compound & space group & case & method & remark & result \\
\hline
Ba4 N1 Pd1 & C2/m, monoclinic & - & r2SCAN+rVV10 & - & bulk interlayer spacing 7.47 Å; min. interlayer contact length 4.84 Å \\
MgHgSn2As4 & I-4 & C on As's site, in the growth that favours it most & r2SCAN+rVV10 with HSE06 band edges & - & defect formation energy at the valence band maximum (q = 0) 3.34 eV; defect formation energy at the valence band maximum (q = -1) 3.35 eV \\
sinoite (disilicon dinitride oxide) & - & Al–C defect pair (Al(Si)–C(N)) & HSE06 & - & Eb (energy released on pairing) for Al(Si)⁰ + C(N)⁰ → (Al(Si)-C(N))⁰ 0.11 eV; Eb (energy released on pairing) for Al(Si)¹⁻ + C(N)⁰ → (Al(Si)-C(N))¹⁻ -0.35 eV; Eb (energy released on pairing) for Al(Si)¹⁻ + C(N)¹⁻ → (Al(Si)-C(N))²⁻ -1.49 eV \\
CdZn3Se4 & Amm2 & interstitial Zn & r2SCAN+rVV10 with HSE06 band edges & further charges may be stable & (2+/0) defect level above the top of the valence band 1.92 eV; (2+/0) defect level below the bottom of the conduction band 0.11 eV \\
S2 Se1 Zn3 & Cc, monoclinic & small hole polaron & r2SCAN & no self-trapped carrier was found & trapping energy E_trap 0.00 eV \\
TaₓMo₁₋ₓSi₂ (x = 0.722) & P6₂22, hexagonal & random substitutional alloy & r2SCAN & Its Ta was calculated without spin, though such an ion may have a moment. In our three tests the state with spin was the lower, so these values may be a wrong state's & mean separation between nearest-neighbor tantalum and silicon atoms 2.68 Å; mean separation between nearest-neighbor molybdenum and silicon atoms 2.66 Å \\
Hg3ZrS2Cl6 & P21/c & (11-1) surface, ending in Hg over Cl, from the bulk band edges & r2SCAN+rVV10 & - & ionisation energy 7.48 eV \\
In2 P4 Sn1 Zn1 (1 1 0) & I-42m, tetragonal & top layer P, then 2 In, from the bulk band edges & r2SCAN & - & ionisation energy 5.27 eV \\
InSiSe3 & C2/m & self-trapped electron & r2SCAN+rVV10 & no self-trapped carrier was found & trapping energy E_trap 0.00 eV \\
Hf3 N2 O3 & Cm, monoclinic & N antisite on the O site, crystallographic site 2a located at 0.11, 0, 0.18 & HSE06 & further charges may be stable & (0/1-) defect level above the top of the valence band 0.50 eV; (0/1-) defect level below the bottom of the conduction band 4.04 eV \\
Hf1 N2 Ti1 & P4/mmm, tetragonal & dilute C on the N site & r2SCAN & with a chemical potential of -2.92 eV for the replaced atom & enthalpy of dissolution of the solute from its elemental form -1.51 eV \\
Zn2SnGeP4 & I-4 & (101) surface, ending in half a plane of P over Zn, from the bulk band edges & HSE06 & - & ionisation energy 5.11 eV \\
Ge1 Mg1 Te2 & R-3m, rhombohedral & native Te interstitial, at the chemical potential limit most favorable to the defect & r2SCAN+rVV10 with HSE06 band edges & further charges may be stable & defect formation energy at the valence band maximum (q = 0) 2.03 eV; defect formation energy at the valence band maximum (q = -2) 3.74 eV \\
Ca(SCN)2 & C2/c & S on N's site & r2SCAN with HSE06 band edges & - & emission FWHM at room temperature for electron capture in charge state +1 0.53 eV \\
monoclinic hafnium oxide & P2₁/c, monoclinic & N–S defect pair (N(O)–S(O)) & r2SCAN & a level of N_O–S_O may be missing & Eb (energy released on pairing) for N(O)¹⁻ + S(O)²⁺ → (N(O)-S(O))¹⁺ 1.89 eV; Eb (energy released on pairing) for N(O)¹⁻ + S(O)⁰ → (N(O)-S(O))¹⁻ 0.12 eV \\
B1 F1 Mg2 O3 (1 1 0) & Pnma, orthorhombic & top layer a half-occupied layer of O₂F₂, then Mg, from the bulk band edges & r2SCAN & - & ionisation energy 6.17 eV \\
Bi1 Si1 Te3 & R-3, rhombohedral & I on the Te site, at the chemical potential limit most favorable to the defect & r2SCAN+rVV10 with HSE06 band edges & - & formation energy (EF = Eg/2) 1.16 eV \\
K2NiO2 & I4/mmm & (110) surface, ending in K2NiO2 over K2NiO2 & r2SCAN+U & - & magnetization integrated within the sphere around each topmost Ni atom 1.36 Bohr magnetons \\
Al5 Mo1 Ru6 (0 1 1) & Immm, orthorhombic & top layer a half-occupied layer of Al, then Ru, Al, Ru, Al, Ru and Mo & r2SCAN & - & perpendicular relaxation of the outermost aluminum atoms away from the slab's central plane -0.12 Å \\
BiNbO4 & P-1 & Sn on Bi's site, site 2i at 0.22 0.17 0.13 & r2SCAN with HSE06 band edges & - & luminescence band width at room temperature for capture of a hole by the defect with charge -1 0.59 eV \\
Ca1 Mg1 Se2 & R-3m, rhombohedral & Al on the Mg site & HSE06 & - & (1+/0) defect level above the top of the valence band 2.53 eV; (1+/0) defect level below the bottom of the conduction band 0.83 eV; (0/1-) defect level above the top of the valence band 2.74 eV; (0/1-) defect level below the bottom of the conduction band 0.62 eV \\
Mg2Al2Se5 & P-3m1 & interstitial Se & r2SCAN+rVV10 with HSE06 band edges & - & number of unpaired electrons per defect of charge +2 0.00; number of unpaired electrons per defect of charge +1 1; number of unpaired electrons per defect of charge 0 0.00; number of unpaired electrons per defect of charge -1 1; number of unpaired electrons per defect of charge -2 0.00 \\
As1 B1 Ba1 O5 (21-30) & P3₁21, trigonal & top layer O (out of BaAsO), then O, BaAs (out of Ba₂BAs₂O), O, O (out of BO₂), O (out of BaAsO), O, BaBAs (out of Ba₂BAs₂O), BO (out of BO₂), 2 O, O, O, O, O, BO (out of BO₂) and BaAsO, from the bulk band edges & HSE06 & - & CBM depth below vacuum 2.22 eV \\
C₆H₁₆Ag₂Cl₄N₂ (1 0 -2) & P2₁/c, monoclinic & top layer 2 H (out of 3 H), then C, H (out of 3 H) and Cl, from the bulk band edges & HSE06 & - & ionisation energy 6.86 eV \\